When H⁻ production by DEA to gas-phase SiH₂(AsH₃) with SiH(AsH₃) as the neutral fragment is calculated with CCSD(T)//ωB97X-D3(BJ) (remark: not checked against measurements), the Eth (thermochemical, 0 K) is 2.49 eV.
When the gas-phase dissociative ionization e⁻ + W(tBu)F5 → W(tBu)F4 + F⁺ + 2 e⁻ is calculated with r²SCAN-D4//ωB97X-D3(BJ) (remark: not checked against measurements), the Eth (thermochemical, 0 K) is 22.11 eV.